First-principles data

LDA on r2SCAN+rVV10 geometries predicts that a free-standing (110) film of 10 cation layers cut from rock salt (Fm-3m) MgO (2×2 cell, with 5 HF taken up on each face per 50 Å² cell) (remark: not checked against measurements) has a surface formation energy (mean of both faces, relative to the crystal and free HF at 0 K) of -1.92 J/m², an energy relative to the bulk rock salt (Fm-3m) phase and free HF at 0 K of -296.7 meV per cation and a ΔE per adsorbed HF with respect to the clean film (negative when adsorption is favored) of -2.766 eV.

optB88-vdW//rev-vdW-DF2 predicts that the cubic platinum dialuminide (2 2 1) surface [Fm-3m] (outer planes as cut: Al2/Pt/Al2/Pt at depths of 0.0/0.5/1.0/1.5 Å) (remark: not checked against measurements; the surface reconstructs far from this termination) has a surface formation energy (at mid-range chemical potentials) of 1.36 J/m².

LDA on r2SCAN+rVV10 geometries gives an unsupported (101) nanosheet comprising 3 cationic layers of t-Hf0.5Zr0.5O2 (P42/nmc) (4 H2O adsorbed on each side of the slab per 45 Å² cell, Hf and Zr on alternating planes, indexed to a 3.6 × 3.6 × 5.2 Å bulk cell) (remark: the same calculation in r2SCAN+rVV10 missed its lab check; it may have no barrier to the lower form; only metastable) a surface formation energy (mean of both faces, relative to the crystal and free H2O at 0 K) of -0.66 J/m² and a ΔE per adsorbed H2O with respect to the clean film (negative when adsorption is favored) of -1.477 eV.

PBEsol gives the nickel disilicide (5 5 3) surface (fluorite structure, unreconstructed, terrace ending in a whole Si-Ni-Si layer, vicinal to (111), second lowest-energy edge termination in PBEsol at midway chemical potentials, whose least coordinated atom is Ni with 4 neighbours, with 1 fewer Si atom per period than the crystal and its terraces would have) (remark: not checked against measurements) a surface formation energy (chemical potentials midway between the pure elements' limits) of 1.44 J/m².